Computed values

LAK on r2SCAN geometries run on In-Ga-O in the amorphous phase (In:Ga at. ratio 2:1), In atom (bonded to 7 O; to 6 O without the defect; 2.60 Å from the defect) at interstitial H (charge -1; as a hydroxyl; nearest metals In at 2.6 Å, In at 2.6 Å, In at 2.6 Å, Ga at 2.8 Å and In at 2.9 Å) (remark: such values missed their lab check, which had only other elements; a learned potential made the glass; it may ionize in a larger cell; metals trap two of the electrons, and in HSE06 such forms are almost never as stable as charge +1) finished: quadrupole coupling C_Q of ¹¹⁵In = -148 MHz